DFT results

PBEsol+D3(BJ) predicts that C$_6$H$_8$O$_4$ (space group P1) (at 1 gigapascals) (remark: doubtful) has a CBM effective mass of 2.48 mₑ.
PBEsol predicts that ZnCoBa$_2$O$_2$S$_2$ (space group P3m1) (ε$_{biax}$ = +2.4% in the (0001) plane) (remark: doubtful) has a CBM effective mass of 6.91 mₑ.